PBEsol gives C4CoNb3 (Pm-3m) a polycrystalline Poisson's ratio ν (Hill average) of 0.257, an aggregate compressional wave velocity VP of 8.483 km/s, a transverse elastic wave velocity in the polycrystal of 4.851 km/s and an elastic Debye temperature θD of 733.1 K.
MACE-MPA-0 (machine-learned potential) predicts that HfNbO6Pb2 (Fm-3m) has a polycrystalline Poisson's ratio ν (Hill average) of 0.352, an aggregate compressional wave velocity VP of 5.048 km/s, a transverse elastic wave velocity in the polycrystal of 2.414 km/s and an elastic Debye temperature θD of 334.4 K.